## rock-salt SrPo
HSE06 results
calculated minimum direct band gap: 2.40 eV

## Pd₂NiTi (Cmcm, no. 63)
r2SCAN results
net magnetic moment μ: 0.00 Bohr magnetons per atom

## CdAu₂Pd₃ (Cmmm, no. 65)
r2SCAN results
ρ: 13.92 g cm⁻³
decomposition energy (negative if stable): -5 meV/atom
atomization energy per atom: 3.64 eV atom⁻¹
N(EF): 0.24 per eV per atom

## Be₃ZnTe₄ (P-43m, no. 215)
HSE06 results
calculated band gap: 2.70 eV